Calculated properties

Ni2W3Ta [Fmm2]; DFT-r2SCAN; density of states within about 0.4 eV of the Fermi level: 0.829 states/eV per atom; highest zone-centre vibration of the computed cell: 356.4 cm⁻¹; energy of mixing from W2Ni and Ta2Ni in the I4/mcm structure: -11.04 meV/atom
VNbB8 [C2/m]; CHGNet 0.3.0 (machine-learned potential); volume: 8.3 Å³ per atom